{"formula": "(0001) face of beta-Si3N4 carrying 6.0 NH2 and 6.0 NH groups per square nanometer", "case": "etch step (*N)2(*NH)Si(CH3) + HF(g) + H2O(g) → (*N)2SiF(CH3)···*NH2 + H2O(g) (HF adding across the Si-N back bond (to *NH), with H2O as the proton's relay), 1.50 nm² slab model", "xc": "r2SCAN+rVV10", "new Si-F bond length in the product [Å]": 1.81, "new N-H bond length in the product [Å]": 1.04}
{"formula": "α-quartz SiO2", "sg": "P3221", "case": "Sn–Ge defect pair (Sn_{Si}–Ge_{Si}), charge -1, spin 1/2, about C1 symmetry, nucleus: Ge with 4 O at 1.71 to 1.75 Å, part of the defect, 3.0 Å from the atom with the most spin", "xc": "DD-PBE0 on HSE06 geometries", "remark": "a lower, rearranged state exists; the isotropic part lacks core polarization", "isotropic hyperfine coupling A_iso of the ⁷³Ge nucleus [MHz]": 7.41, "⁷³Ge axial hyperfine parameter b (defined by A∥ = a + 2b) [MHz]": 0.37}
{"formula": "monoclinic HfO2", "sg": "P21/c", "case": "F on O's site next to In on Hf's site, charge +1, spin 1/2, on the O site with 3 Hf at a mean 2.08 Å, about C1 symmetry, nucleus: In with 6 O at 2.09 to 2.31 Å and 1 F at 2.38 Å, part of the defect, 2.2 Å from the atom with the most spin", "xc": "PBEsol on HSE06 geometries", "¹¹⁵In nuclear quadrupole coupling constant [MHz]": 117, "atomic spin population (Voronoi partitioning) [electrons]": -0.003}
{"formula": "amorphous In-Ga-Zn oxide (In:Ga:Zn = 1:3:6)", "case": "O atom (neighbours Ga at 1.89 Å (which has 5 O), Ga at 1.90 Å (3 O), In at 2.16 Å (6 O), Zn at 2.32 Å (5 O); 3.0 Å from the defect) at an O vacancy with one H 2.3 Å away (charge 0; as H on metal; the missing O was bonded to 1 Ga and 2 Zn; the metals nearest to the vacant site are Ga at 1.7 Å, Zn at 1.8 Å, Zn at 2.2 Å, Zn at 2.6 Å and Ga at 3.2 Å)", "xc": "LAK on r2SCAN geometries", "remark": "a learned potential made the glass; this form is never the stable one in HSE06", "atomic s spin population ρs in the PAW sphere [electrons]": 0.004, "α minus β p-electron population in the atom's PAW sphere [electrons]": 0.034}
{"formula": "wurtzite GaN", "sg": "P63mc", "case": "In on Ga's site next to Mg on Ga's site, charge 0, spin 1/2, about C1 symmetry, nucleus: Ga with 4 N at 1.91 to 1.96 Å, 1.91 Å from the atom with the most spin, the 2nd highest in isotropic coupling's size of 3 such", "xc": "DD-PBE0 on HSE06 geometries", "remark": "may not be the lowest state of this charge; the cell is far too small for this state; sensitive to the k-mesh; the isotropic part lacks core polarization", "⁶⁹Ga isotropic hyperfine coupling [MHz]": -33.1, "b(⁶⁹Ga) (axial hf term, A∥ = a + 2b) [MHz]": 1.03}
{"formula": "AlCl3* dissociation to AlCl2* + Cl* on the Al/Rh termination of RhAl(110), Cl-precovered at 5.9 nm⁻²", "case": "lateral cell area: 1.01 nm²", "xc": "rev-vdW-DF2", "remark": "this method missed its lab check on clean surfaces' barriers; the saddle has no imaginary mode on a rigid slab; the layer rearranges into a higher form than its reference, and a lower one may exist; any barrier to entering the layer is left out", "TS energy vs. gas-phase reactant [eV]": -0.60}
{"formula": "NH3(ads) → NH2(ads) + H(ads) on Ru(10-15) with 1.2 nm⁻² of preadsorbed 2,4-dimethylpentadienyl", "case": "1.69 nm² cell, dmpd: 2,4-dimethylpentadienyl", "xc": "rev-vdW-DF2", "remark": "this method missed its lab check on clean surfaces' barriers", "Ea from the adsorbed reactant [eV]": 0.89, "Ea,rev (from separately adsorbed products) [eV]": 1.41}
{"formula": "hydroxylated bixbyite Y2O3(111) surface with 3.1 bridging OH/nm²", "case": "band of the O-H stretch of OH bonded to three Y (one mode per cell) at the reacting site before the step O-H* + SiMe3(NMe2) → O-SiMe3* + HNMe2, A_cell = 1.9 nm²", "xc": "rev-vdW-DF2", "remark": "such values missed their lab check in r2SCAN+rVV10", "vibrational frequency in the harmonic approximation [1/cm]": 3685}
{"formula": "non-crystalline In-Ga oxide of metal composition In:Ga = 3:1", "case": "O atom (bonded to 4 In at 2.10 to 2.27 Å), defect-free, melt-quenched sample 8", "xc": "r2SCAN with semicore states", "remark": "such values missed their lab check; a learned potential made the glass", "C_Q(¹⁷O) [MHz]": 2.06}
{"formula": "Ag solute at the Σ11 (113)/[1-10] symmetrical tilt grain boundary of bcc Mo", "case": "areal solute density 1/0.99 nm⁻²", "xc": "r2SCAN", "remark": "only its sign was checked against measurements", "Rice-Wang strengthening energy per solute atom (positive = strengthening, negative = embrittling), solute in its most stable site on either fracture surface [eV]": -1.01, "ΔW_sep (solute at its lowest-energy fracture-surface site) [J m-2]": -0.16}
{"formula": "B3-type GaN with cation-site occupancies of 12.5% Sr and 12.5% Sn", "case": "0 GPa, Ga36Sr6Sn6N48 quasirandom supercell, single configuration", "xc": "r2SCAN", "remark": "not checked against measurements", "E − Ewz [meV per formula unit]": 20.5}
{"formula": "clean anatase TiO2(101)", "case": "Al atom (bonded to 3 Cl, and to O of the surface) of intact adsorbed AlCl3, coverage = 0.86/nm2", "xc": "PBEsol ΔSCF on r2SCAN+rVV10 geometries", "remark": "its lab check passed, but had no case like this; its calibration, in a metal, may not carry over", "binding energy Eb of the aluminum 2p3/2 level with respect to the vacuum level of the surface without adsorbates (calibrated to one measured line) [eV]": 79.91}
{"formula": "tetragonal SrTiO3", "case": "Os on the Ti site (Os_{Ti}), charge +3, spin 1/2, about C1 symmetry, nucleus: O with 1 Os at 1.87 Å, 1 Ti at 2.16 Å and 2 Sr at 2.81 to 2.82 Å, 1.87 Å from the atom with the most spin, mean of 2 alike", "xc": "HSE06", "remark": "some of the distortion may be the host's own", "isotropic hyperfine parameter a for ¹⁷O [MHz]": -6.95, "anisotropic part b of the ¹⁷O hyperfine interaction (A∥ = a_iso + 2b) [MHz]": -17.4, "atomic spin population (Voronoi partitioning) [electrons]": 0.108, "s contribution to the site's PAW-sphere spin magnetisation [electrons]": 0.001, "net p-electron spin within the atom's projector augmented-wave sphere [electrons]": 0.080}
{"formula": "InGaZnO4", "sg": "P2/m", "case": "F–W defect pair (F_{i}–W_{In}), cation-ordered structure, In site coordinated by 6 O, average distance 2.19 Å, total magnetic moment 0 μB for q = +2 and 1 μB for q = +1, metastable configuration for q = +1", "xc": "DD-r2SCAN", "remark": "such values missed their lab check", "vertical photoluminescence energy for electron capture at charge +2 [eV]": 0.12, "vertical photoionization energy for electron emission from charge state +1 [eV]": 2.41, "vertical emission energy for recombination of a valence band hole with the defect in charge state +1 [eV]": 1.67, "E_abs for hole photoemission to the valence band from q = +2 (vertical) [eV]": 3.96}
{"formula": "isolated neutral P–Fe diatomic system", "case": "collision: head-on, energy: CM frame, electronic state: lowest found", "xc": "scalar-relativistic CCSD(T)", "remark": "not checked against measurements; a point of its curve is missing", "distance of closest approach at 10 eV [Å]": 1.349}
{"formula": "complex of Nb(N(CH3)2)5 with OH formed ahead of the gas-phase abstraction Nb(N(CH3)2)5 + OH → Nb(CH3NCH2)(N(CH3)2)4 + H2O", "case": "in the doublet electronic state", "xc": "r2SCAN-D4//ωB97X-D3(BJ)", "remark": "not checked against measurements", "H − H(separated reactants) at 298 K [kJ/mol]": -219.5}
{"formula": "decomposition SiF3CH3* → CH3* + SiF3* on MoSi2(110) (tetragonal, Mo/Si-terminated)", "xc": "optB88-vdW//rev-vdW-DF2", "remark": "the same calculation in rev-vdW-DF2 missed its lab check; DFT didn't follow the whole path", "Ea from the adsorbed reactant [eV]": 0.95, "TS energy vs. gas-phase reactant [eV]": 0.47}
{"formula": "m-ZrO2", "case": "F–Ge defect pair (F_{i}–Ge_{Zr}), charge 0, spin 1/2, about C1 symmetry, nucleus: Zr with 7 O at 2.08 to 2.36 Å and 1 F at 2.15 Å, 2.21 Å from the atom with the most spin", "xc": "DD-PBE0 on HSE06 geometries", "remark": "a lower, rearranged state exists; the isotropic part is numerically unsure by about 3 MHz; the isotropic part lacks core polarization", "a_iso(⁹¹Zr) [MHz]": 12.2}
{"formula": "H_i in a-In-Ga-Zn-O (In:Ga:Zn = 4:1:1)", "case": "simulation cell of 174 atoms, sample ID 2", "xc": "HISS + transition-state theory with r2SCAN prefactors", "remark": "a learned potential made the glass; the activation energy is too high, to judge by measurements", "log10 of the defect diffusion coefficient in cm²/s for charge state +1 at 100 °C": -20.0, "log10 of the defect diffusion coefficient in cm²/s for charge state +1 at 200 °C": -16.1, "log10 of the defect diffusion coefficient in cm²/s for charge state +1 at 300 °C": -13.6, "log10 of the defect diffusion coefficient in cm²/s for charge state +1 at 400 °C": -11.8}
{"formula": "fifth transition state in the aqueous cleavage of the Si-O bond of SiF3-OZr(OH)3 (a cluster model of a silicate of Zr) by water", "case": "3 further explicit waters, in pure water, associative path; at this point: Si-O breaks", "xc": "B3LYP-D4/C-PCM", "silicon–oxygen separation along the bond to the leaving group [Å]": 2.760, "imaginary-mode frequency νi (magnitude) [1/cm]": 49}
{"formula": "diffusion of Ta along the coincidence interface between Rh(111) and N-terminated TiN(111)", "case": "16:13 lattice match, 13.9° rotation, strains of -0.4% and -0.4% in TiN", "xc": "r2SCAN", "remark": "this method missed its lab check; an idealized interface", "[-101] diffusion activation energy, migration plus any defect formation [eV]": 2.74, "[1-21] diffusion activation energy, migration plus any defect formation [eV]": 2.74, "activation energy difference relative to bulk diffusion, along the easiest direction [eV]": -0.97, "difference between grain-boundary and bulk activation energies plus segregation energy (lowest-barrier direction) [eV]": -1.93}
{"formula": "non-crystalline Ga-Zn oxide of metal composition Ga:Zn = 5:1", "case": "O atom (bonded to 3 Ga; to 2 Ga and 1 Zn without the defect; 1.63 Å from the defect) at an O vacancy (charge +2; the missing O was bonded to 3 Ga; nearest metals Ga at 1.9 Å, Ga at 2.2 Å, Ga at 2.3 Å, Ga at 3.0 Å and Ga at 3.5 Å)", "xc": "LAK on r2SCAN geometries", "remark": "such values missed their lab check; a learned potential made the glass", "C_Q(¹⁷O) [MHz]": 5.12}
{"formula": "(Be, Hf) co-doped layered hexagonal GaN with 4.17% Be and 4.17% Hf on the cation sites, layers held flat", "case": "0 GPa, Ga44Be2Hf2N48 quasirandom supercell, single configuration", "xc": "r2SCAN+rVV10", "remark": "not checked against measurements", "lattice constant a [Å]": 3.298, "unit-cell dimension along the c axis [Å]": 4.726}
{"formula": "transition state of the gas-phase oxidative addition Ru(CH3)Cp(CO) + H2O → RuH(CH3)Cp(OH)(CO)", "case": "on the S = 0 spin surface", "xc": "ωB97X-D3(BJ)", "absolute frequency of the imaginary mode [1/cm]": 978, "Hirshfeld charge of the first reactant fragment [e]": 0.20}